Computed values

At the PET-MAD-S 1.6 (machine-learned potential) level, Cs2Ca2H2Cl3F in Fmmm (remark: doubtful: the cell and its end members may not have kept one structure) shows an energy of mixing from CsCaHF2 and CsCaHCl2 in the P4/mmm structure of 25.29 meV/atom. At the MS0 level, orthorhombic Cs2Ca2H2ClF3 in Fmmm, No. 69 (remark: doubtful: the cell and its end members may not have kept one structure) shows an energy of mixing from CsCaHF2 and CsCaHCl2 in the P4/mmm structure of 36.54 meV/atom.